DFT results

At the RPBE level, 6-atom Mg nucleus on a Ru(0001) substrate (lowest-energy structure found, unreacted with the surface) (remark: the same calculation in r2SCAN+rVV10 missed its lab check) shows a binding energy per atom relative to isolated adatoms (positive = bound) of -0.06 eV, an E_detach (one atom to an isolated adatom) of -0.05 eV, an E_f/atom, referenced to the bulk metal of -0.58 eV, an average energy per atom needed to remove all atoms of the cluster from the surface to vacuum as free atoms of 1.91 eV, a dissociation energy into adsorbed 4-atom and 2-atom clusters of -0.04 eV and a dissociation energy into adsorbed 3-atom and 3-atom clusters of -0.07 eV.

At the PBEsol level, 2-atom Ta nucleus on a Pt(111) substrate (lowest-energy structure found, unreacted with the surface) (remark: the same calculation in r2SCAN+rVV10 missed its lab check) shows a binding energy per atom relative to isolated adatoms (positive = bound) of -0.42 eV, an E_detach (one atom to an isolated adatom) of -0.85 eV, an E_f/atom, referenced to the bulk metal of 0.64 eV and an average energy per atom needed to remove all atoms of the cluster from the surface to vacuum as free atoms of 8.29 eV.

At the rev-vdW-DF2 level, a 3-atom Mg cluster on bare Ge(100), with buckled dimers (p(2×2)) (lowest form found, unreacted with the surface) (remark: the same calculation in r2SCAN+rVV10 missed its lab check; may include a change of the surface itself; a much lower form may have been missed; the heaped form may be barely stable, or a saddle; the flat form isn't level) shows a binding energy per atom relative to isolated adatoms (positive = bound) of 0.04 eV, an E_detach (one atom to an isolated adatom) of 0.04 eV, an E_f/atom, referenced to the bulk metal of -0.18 eV and an average energy per atom needed to remove all atoms of the cluster from the surface to vacuum as free atoms of 1.55 eV.

According to PBEsol, a 4-atom Bi cluster on bare β-Mo2N(001) (lowest-energy structure found, unreacted with the surface) (remark: the same calculation in r2SCAN+rVV10 missed its lab check) has a binding energy per atom relative to isolated adatoms (positive = bound) of -0.40 eV, an E_detach (one atom to an isolated adatom) of -0.24 eV, an average energy per atom needed to remove all atoms of the cluster from the surface to vacuum as free atoms of 4.08 eV and a dissociation energy into adsorbed 2-atom and 2-atom clusters of 1.12 eV.